{"formula": "TaAsTe", "sg": "Immm", "xc": "vdW-DF-C09", "N(E) within ~0.2 eV of EF [states/eV per atom]": 0.499}
{"formula": "TiV3", "sg": "P4/nmm", "xc": "HSE06", "N(E) within ~0.2 eV of EF [states/eV per atom]": 1.234}
{"formula": "BaSr2Cu(11-20) slab", "sg": "R-3m", "case": "4.3 Å film", "xc": "r²SCAN+SOC", "N(E) within ~0.2 eV of EF [states/eV per atom]": 1.428}
{"formula": "HfNiGa(10-10) slab", "sg": "P-62m", "case": "5.9 Å film", "xc": "r2SCAN", "N(E) within ~0.2 eV of EF [states/eV per atom]": 0.912}